First-principles data

ScAgSn in Imm2, on the lattice of ScAgGa
functional: PET-OMat-S (machine-learned potential)
highest Γ-point phonon frequency of the simulation cell: 260.8 1/cm

CaGeIn4O8 in R3m
functional: TM
effective mass of electrons: 1.56 m₀

Ba2 Cd1 In2 Mg1 Pt4 in C222, no. 21
functional: PBEsol
V/N: 23.1 Å³ per atom

Zr3MoIr2 in Cmmm
functional: MS2
near-Fermi-level density of states (DOS, window half-width ≈ 0.2 eV): 0.448 states/eV per atom

magnesium cadmium sulfide MgCd3S4 in R3m, no. 160, ε_biax = -4.5% in the (10-10) plane
functional: r2SCAN
remark: without LO-TO splitting
highest-frequency Γ mode without LO–TO splitting: 385 1/cm

Al3 B1 N1 P3 in Pmm2, no. 25
functional: HSE03+SOC
computed direct band gap: 1.017 eV
hole eff. mass (directional harmonic avg.): 0.524 m₀

potassium silver carbide KAgC2 in P4/mmm, no. 123, ε_biax = -2.25% in the (110) plane
functional: r2SCAN
lowest zone-center optical phonon frequency (negative if imaginary): 64.72 1/cm

Al1 P1 S1 Si1 in P3m1, no. 156
functional: MACE-MPA-0+D3(BJ) (machine-learned potential)
lowest zone-center optical phonon frequency (negative if imaginary): 85.81 1/cm

barium strontium telluride BaSrTe2 in R-3m, no. 166, +1.5% [11-20] uniaxial strain
functional: MACE-MPA-0 (machine-learned potential)
lowest zone-center optical phonon frequency (negative if imaginary): 75.09 1/cm

yttrium scandium selenide YScSe2 in R3m, no. 160
functional: r2SCAN
near-Fermi-level density of states (DOS, window half-width ≈ 0.2 eV): 0.297 states/eV per atom
mean carrier speed at the Fermi energy: 2.871 10⁵ m/s
Drude plasma energy ħω_p averaged over directions: 1.740 eV
in-plane Drude plasma frequency: 1.852 eV
mean ρ0 × λ over crystal directions: 51.91 10⁻¹⁶ Ω m²
product of resistivity and electron mean free path in the ab plane: 46.72 10⁻¹⁶ Ω m²

Ge7 Si1 in Cm, no. 8, [100]–[010] shear strain: +4.5%
functional: GFN1-xTB (tight binding)
lowest zone-center optical phonon frequency (negative if imaginary): 51.48 1/cm

FrCs2I2Br in Cm
functional: r2SCAN
mean Cs-site bond distance (CN = 6): 3.816 angstrom

Bi1 In2 P1 in I-42d, no. 122, constrained to the In2AsBi lattice
functional: PET-OMAD-S (machine-learned potential)
remark: without LO-TO splitting
highest-frequency Γ mode without LO–TO splitting: 274 1/cm

Mg2SbAs3 in C2
functional: HSE12s
V/N: 25.7 Å³ per atom

Ba1 Bi1 O6 Sb1 Sr1 in Cm, no. 8
functional: SevenNet-0 (machine-learned potential)
formation energy: -2.08 eV atom⁻¹

chromium copper telluride CrCuTe4 in P2/m, no. 10, constrained to the CrAuTe4 lattice
functional: PBEsol
remark: without LO-TO splitting
highest-frequency Γ mode without LO–TO splitting: 231 1/cm

Pt1 S1 Se3 V1 in Pm, no. 6
functional: OFR2
near-Fermi-level density of states (DOS, window half-width ≈ 0.2 eV): 0.117 states/eV per atom
DOS spin polarization near EF: 46.57 %
highest spin magnetic moment among all atomic sites: 1.171 μB

Sr2Ir3Ge in R-3m
functional: SevenNet-l3i5 (machine-learned potential)
bulk elastic modulus: 118 GPa

Y-Pd-Mg compound Y3PdMg2 in P4/mmm, no. 123
functional: PET-OMat-S (machine-learned potential)
C44: 26.99 GPa
νH: 0.317
longitudinal sound velocity vl (polycrystalline): 4.099 km/s
polycrystalline shear wave velocity: 2.122 km/s
ΘD (elastic): 240.9 K

Ge2 Hf1 O8 Pb1 in Cmm2, no. 35
functional: LDA
remark: doubtful: it includes the strain energy of another functional's geometry
formation energy: -2.25 eV atom⁻¹

gallium aluminum antimonide Ga2Al3Sb5 in Cm, no. 8
functional: HSE06
computed energy band gap: 1.43 eV

manganese rhodium boride Mn2RhB2 in Cmmm, no. 65, [010]–[001] shear strain: +1.5%
functional: LDA
near-Fermi-level density of states (DOS, window half-width ≈ 0.2 eV): 0.932 states/eV per atom
DOS spin polarization near EF: 6.73 %
highest spin magnetic moment among all atomic sites: 2.159 μB

iridium oxide IrO2 in P4_2/mnm, no. 136, uniaxially strained by +3% along [001], zero transverse strain
functional: optB88-vdW
near-Fermi-level density of states (DOS, window half-width ≈ 0.2 eV): 0.540 states/eV per atom
energy difference ΔE with respect to the unstrained lattice: 17.59 meV per atom
uniaxial stress (tension positive): 17.25 GPa

Ta-Cu-Ni compound Ta4CuNi2 in Cmmm, no. 65
functional: HSEsol
computed energy band gap: 0.00 eV